Formula & Symmetry & Case & Theory & Result & lab value \\
\hline
C4H10N4S2 & P21/c & - & r2SCAN+D3(BJ) & hole effective mass mh* harmonically averaged over directions 2.340 mₑ & - \\
Sn & Pm-3m & - & HSE06 & calculated electronic band gap 0.0 eV & Sn (α (gray tin)): band gap = 0.0 eV \\
Mo5Ag2 & C2/m & with the lattice vectors of Mo5Cu2 & HISS & calculated electronic band gap 0.0 eV & - \\
Ti3Ni3Ge2Si & Imm2 & on the lattice of Ti3Pt3Ge2Si & HSE06 & calculated electronic band gap 0.7 eV & - \\